Computed values

According to r²SCAN with spin-orbit coupling, KZnAs (P63/mmc) (temperature: 300, doping: 20) has a conductivity mass with 10²⁰ electrons per cm³ at 300 K of 0.19 mₑ, a peak power factor with electrons at 300 K for 10 fs of 1.6 μW/(cm K²), a peak power factor with electrons at 300 K for 10 fs along the best axis of 2.1 μW/(cm K²), a conductivity mass with 10²⁰ holes per cm³ at 300 K of 0.48 mₑ, a peak power factor with holes at 300 K for 10 fs of 5.2 μW/(cm K²) and a peak power factor with holes at 300 K for 10 fs along the best axis of 7.8 μW/(cm K²).
At the r²SCAN with spin-orbit coupling level, Ba2ZnAs2 (Ibam, orthorhombic) (temperature: 300, doping: 20) shows a conductivity mass with 10²⁰ electrons per cm³ at 300 K of 0.67 mₑ, a peak power factor with electrons at 300 K for 10 fs of 4.5 μW/(cm K²), a peak power factor with electrons at 300 K for 10 fs along the best axis of 13.9 μW/(cm K²), a conductivity mass with 10²⁰ holes per cm³ at 300 K of 0.73 mₑ, a peak power factor with holes at 300 K for 10 fs of 27.8 μW/(cm K²) and a peak power factor with holes at 300 K for 10 fs along the best axis of 62.3 μW/(cm K²).
At the r²SCAN with spin-orbit coupling level, stannite Cu2ZnSiTe4 (temperature: 300, doping: 20) shows a conductivity mass with 10²⁰ electrons per cm³ at 300 K of 0.28 mₑ, a peak power factor with electrons at 300 K for 10 fs of 4.3 μW/(cm K²), a peak power factor with electrons at 300 K for 10 fs along the best axis of 4.8 μW/(cm K²), a conductivity mass with 10²⁰ holes per cm³ at 300 K of 0.48 mₑ, a peak power factor with holes at 300 K for 10 fs of 5.2 μW/(cm K²) and a peak power factor with holes at 300 K for 10 fs along the best axis of 5.4 μW/(cm K²).
At the r²SCAN with spin-orbit coupling level, sulvanite-type copper tantalum telluride (temperature: 300, doping: 20) shows a conductivity mass with 10²⁰ electrons per cm³ at 300 K of 1.25 mₑ, a peak power factor with electrons at 300 K for 10 fs of 13.5 μW/(cm K²), a peak power factor with electrons at 300 K for 10 fs along the best axis of 13.5 μW/(cm K²), a conductivity mass with 10²⁰ holes per cm³ at 300 K of 0.56 mₑ, a peak power factor with holes at 300 K for 10 fs of 5.6 μW/(cm K²) and a peak power factor with holes at 300 K for 10 fs along the best axis of 5.6 μW/(cm K²).
At the r²SCAN with spin-orbit coupling level, Sr3Ga2As4 (C2/c, monoclinic) (temperature: 300, doping: 20) shows a conductivity mass with 10²⁰ electrons per cm³ at 300 K of 0.51 mₑ, a peak power factor with electrons at 300 K for 10 fs of 6.3 μW/(cm K²), a peak power factor with electrons at 300 K for 10 fs along the best axis of 10.1 μW/(cm K²), a conductivity mass with 10²⁰ holes per cm³ at 300 K of 0.50 mₑ, a peak power factor with holes at 300 K for 10 fs of 2.7 μW/(cm K²) and a peak power factor with holes at 300 K for 10 fs along the best axis of 4.9 μW/(cm K²).
According to r²SCAN with spin-orbit coupling, HgNO2 (mercurous nitrite) (P21/c, monoclinic) (temperature: 300, doping: 20) has a conductivity mass with 10²⁰ electrons per cm³ at 300 K of 2.39 mₑ, a peak power factor with electrons at 300 K for 10 fs of 10.3 μW/(cm K²), a peak power factor with electrons at 300 K for 10 fs along the best axis of 19.3 μW/(cm K²), a conductivity mass with 10²⁰ holes per cm³ at 300 K of 1.27 mₑ, a peak power factor with holes at 300 K for 10 fs of 7.4 μW/(cm K²) and a peak power factor with holes at 300 K for 10 fs along the best axis of 14.2 μW/(cm K²).